1. orthorhombic neodymium cobalt germanide NdCoGe2 (Cmcm): HISS density of states within about 0.2 eV of the Fermi energy 0.256 states/eV per atom, spin polarization near EF 21.66 %, largest atomic spin magnetic moment 3.019 Bohr magnetons
2. Ta3V (Fm-3m), (110) surface, 4.5 Å film: DFT (LDA) γ_surf 2.86 J/m²
3. orthorhombic Pt5Zn3 intermetallic (Cmmm): optB86b-vdW density of states within about 0.4 eV of the Fermi energy 0.515 states/eV per atom
4. CaAg2SnS4 (I-42m), neutral S-on-Sn antisite, 32-atom cell, from the pure elements: DFT (PBEsol) formation energy 3.21 eV
5. (001)-oriented tetragonal palladium telluride Pd2Te surface (I4/mmm), film 12.3 angstroms in thickness: DFT (r2SCAN) density of states within about 0.2 eV of the Fermi energy 0.539 states/eV per atom
6. (100)-oriented tetragonal copper indium aluminum telluride Cu2InAlTe4 surface (I-42m), film 9.1 angstroms in thickness: DFT (r2SCAN) theoretical VBM–CBM gap 0.66 eV
7. cubic zirconium titanium nitride ZrTi3N (Pm-3m): hybrid DFT (HSE06) density of states within about 0.4 eV of the Fermi energy 0.737 states/eV per atom
8. tetragonal calcium magnesium fluoride CaMgF4 (P4/mmm): hybrid DFT (HSE06) theoretical VBM–CBM gap 8.45 eV
9. (100)-oriented tetragonal HgNaPS4 surface (I-4), film 15.9 angstroms in thickness: DFT (LDA) (remark: doubtful: it includes the strain energy of another functional's geometry) γ_surf 0.14 J/m²
10. Zr2C (P-3m1), neutral C vacancy, 27-atom cell, C-rich: DFT (r2SCAN) formation energy 2.85 eV
11. rhombohedral Au2Ni3Sn2 intermetallic (R-3m), (10-11) facet, film 11.0 angstroms in thickness: DFT (PBEsol) E_vac − EF 4.62 eV
12. rhombohedral ordered In0.5Ga0.5P (R3m), neutral missing P atom (VP) (site 7 of 8), 48-atom supercell, referenced to the pure elements: DFT (r2SCAN) formation energy 3.48 eV